Computed values

Task: estimate the PBEsol on HSE06 geometries result for an Au atom occupying a Zr lattice site in monoclinic ZrO2 (charge 0, spin 1/2, about C1 symmetry, nucleus: Zr with 7 O at 2.08 to 2.18 Å, 2.08 Å from the atom with the most spin) (remark: this charge is never the stable one; the isotropic part is numerically unsure by about 3 MHz; the isotropic part lacks core polarization).
Answer: isotropic ⁹¹Zr HFCC 11.1 MHz